Calculated properties

At the TASK level, Cs2AgBiBr6 (Fm-3m) (at 1 GPa) shows a direction-averaged hole mass m<sub>h</sub> (harmonic mean) of 0.367 m_e.
According to LDA, Ca<sub>6</sub>Se<sub>3</sub>TeS<sub>2</sub> (C2/m, #12) has a direction-averaged hole mass m<sub>h</sub> (harmonic mean) of 0.418 m_e.
At the GGA-PBEsol level, SrCaNCl (P6<sub>3</sub>mc, #186) (remark: doubtful) shows a direction-averaged hole mass m<sub>h</sub> (harmonic mean) of 2.802 m_e.
According to r²SCAN, MgHgCdS<sub>3</sub> (Imm2, #44) has a direction-averaged hole mass m<sub>h</sub> (harmonic mean) of 0.414 m_e.
At the r2SCAN+D3(BJ)-ATM level, Ca2MgCdO4 (Cmmm) (remark: doubtful) shows a direction-averaged hole mass m<sub>h</sub> (harmonic mean) of 1.100 m_e.
According to AM05, InSbS (P21/m) has a direction-averaged hole mass m<sub>h</sub> (harmonic mean) of 0.603 m_e.
At the TASK level, Ag<sub>3</sub>Au<sub>3</sub>H<sub>4</sub>F<sub>2</sub> (Cm, #8) shows a direction-averaged hole mass m<sub>h</sub> (harmonic mean) of 0.757 m_e.
According to rVV10, PbGe2SeTe2 (P3m1) has a direction-averaged hole mass m<sub>h</sub> (harmonic mean) of 0.285 m_e, an isotropic shear modulus μ (Hill approximation) of 19.08 GPa, a Young's modulus (Voigt–Reuss–Hill average) of 48.26 GPa, an elastic modulus C<sub>11</sub> of 76.72 GPa and an elastic modulus C<sub>12</sub> of 20.39 GPa.
At the GGA-PBEsol level, MgCdHgZnTe4 (Pm) shows a direction-averaged hole mass m<sub>h</sub> (harmonic mean) of 0.156 m_e, an isotropic shear modulus μ (Hill approximation) of 15.08 GPa, a Young's modulus (Voigt–Reuss–Hill average) of 40.37 GPa, a maximum zone-centre phonon frequency ω<sub>max</sub> of the modelled cell of 248.2 cm^-1, a ΔE<sub>mix</sub> vs. Pmm2 MgCd<sub>2</sub>ZnTe<sub>4</sub> and Pmm2 MgHg<sub>2</sub>ZnTe<sub>4</sub> of 0.418 meV per atom and a VRH Poisson's ratio of 0.339.
At the GGA-PBEsol level, LiInSn<sub>2</sub>O<sub>6</sub> (R3, #146) (remark: doubtful) shows a direction-averaged hole mass m<sub>h</sub> (harmonic mean) of 1.834 m_e.
According to GGA-PBEsol, CaBi<sub>2</sub>ZrO<sub>6</sub> (R-3, #148) has a direction-averaged hole mass m<sub>h</sub> (harmonic mean) of 1.390 m_e, an isotropic shear modulus μ (Hill approximation) of 48.42 GPa, a Young's modulus (Voigt–Reuss–Hill average) of 122.0 GPa, an elastic modulus C<sub>11</sub> of 169.8 GPa and an elastic modulus C<sub>12</sub> of 75.75 GPa.
According to r2SCAN+rVV10, CdGe<sub>2</sub>Br<sub>6</sub> (C2/m, #12) has a direction-averaged hole mass m<sub>h</sub> (harmonic mean) of 1.453 m_e.
According to N12, CsNaCdO<sub>2</sub> (C2/m, #12) (remark: doubtful) has a direction-averaged hole mass m<sub>h</sub> (harmonic mean) of 2.790 m_e.
At the SCAN level, SnSi<sub>5</sub> (P3m1, #156) (remark: doubtful: the gap is so narrow that the bands may be inverted) shows a direction-averaged hole mass m<sub>h</sub> (harmonic mean) of 0.197 m_e.
According to HSE, Pb4SSe2Te (Pmm2) has a direction-averaged hole mass m<sub>h</sub> (harmonic mean) of 0.156 m_e.
At the r²SCAN level, Ba2AgP (R3m) (remark: doubtful) shows a direction-averaged hole mass m<sub>h</sub> (harmonic mean) of 1.079 m_e.
At the GGA-PBEsol level, Cs4BaSr3Bi4 (I-42m) (remark: doubtful) shows a direction-averaged hole mass m<sub>h</sub> (harmonic mean) of 0.834 m_e.
According to r²SCAN, Cu<sub>2</sub>CaSiSe<sub>4</sub> (I-42m, #121) has a direction-averaged hole mass m<sub>h</sub> (harmonic mean) of 0.733 m_e.
According to optB88-vdW, Lu<sub>2</sub>S<sub>2</sub>Te (Immm, #71) has a direction-averaged hole mass m<sub>h</sub> (harmonic mean) of 0.314 m_e.
At the N12 level, TiSiO4 (Cmmm) shows a direction-averaged hole mass m<sub>h</sub> (harmonic mean) of 1.952 m_e, an isotropic shear modulus μ (Hill approximation) of 155.8 GPa, a Young's modulus (Voigt–Reuss–Hill average) of 391.0 GPa, a VRH Poisson's ratio of 0.255 and a longitudinal sound speed in the polycrystalline material of 10.45 km s⁻¹.
According to LDA, ordered GaTe<sub>0.125</sub>Se<sub>0.875</sub> (P3m1, #156) has a direction-averaged hole mass m<sub>h</sub> (harmonic mean) of 0.263 m_e.
According to r²SCAN, SrSn3S4 (R-3m) has a direction-averaged hole mass m<sub>h</sub> (harmonic mean) of 0.181 m_e.
At the PBEsol+D3 level, ordered In<sub>0.25</sub>Al<sub>0.5</sub>Ga<sub>0.25</sub>Sb (I-4, #82) shows a direction-averaged hole mass m<sub>h</sub> (harmonic mean) of 0.093 m_e.
According to r²SCAN, Pb4Hg2Se4TeS (Cm) (remark: doubtful: the gap is so narrow that the bands may be inverted) has a direction-averaged hole mass m<sub>h</sub> (harmonic mean) of 0.369 m_e.
At the GGA-PBEsol level, ordered PbS<sub>0.6</sub>Se<sub>0.4</sub> (C2/m, #12) (remark: doubtful) shows a direction-averaged hole mass m<sub>h</sub> (harmonic mean) of 0.117 m_e.
According to GGA-PBEsol, FrLiS (Cmcm, #63) has a direction-averaged hole mass m<sub>h</sub> (harmonic mean) of 1.191 m_e, an isotropic shear modulus μ (Hill approximation) of 5.08 GPa, a Young's modulus (Voigt–Reuss–Hill average) of 13.60 GPa, a VRH Poisson's ratio of 0.337 and a longitudinal sound speed in the polycrystalline material of 2.233 km s⁻¹.
According to r²SCAN, AlPSSe<sub>3</sub> (P1, #1) (remark: doubtful) has a direction-averaged hole mass m<sub>h</sub> (harmonic mean) of 0.880 m_e.
According to GGA-PBEsol, LaYO2Te (I4mm) has a direction-averaged hole mass m<sub>h</sub> (harmonic mean) of 0.457 m_e, an isotropic shear modulus μ (Hill approximation) of 35.98 GPa, a Young's modulus (Voigt–Reuss–Hill average) of 93.77 GPa, an elastic modulus C<sub>11</sub> of 172.3 GPa and an elastic modulus C<sub>12</sub> of 43.56 GPa.
At the r²SCAN level, KNa<sub>2</sub>Ag<sub>3</sub>SbP (R3m, #160) shows a direction-averaged hole mass m<sub>h</sub> (harmonic mean) of 0.301 m_e.
At the WC level, InBN<sub>2</sub> (P-4m2, #115) shows a direction-averaged hole mass m<sub>h</sub> (harmonic mean) of 0.292 m_e.
At the r²SCAN level, ordered Cs<sub>0.5</sub>Na<sub>0.5</sub>H<sub>2</sub>N (Pm, #6) (remark: doubtful) shows a direction-averaged hole mass m<sub>h</sub> (harmonic mean) of 1.306 m_e.
At the HSE level, ordered Hg<sub>0.75</sub>Zn<sub>0.25</sub>Se<sub>0.25</sub>S<sub>0.5</sub>Te<sub>0.25</sub> (Cm, #8) shows a direction-averaged hole mass m<sub>h</sub> (harmonic mean) of 0.155 m_e and a ΔE<sub>mix</sub> vs. R3m Hg<sub>3</sub>ZnS<sub>3</sub>Te and R3m Hg<sub>3</sub>ZnSe<sub>3</sub>Te of 2.490 meV per atom.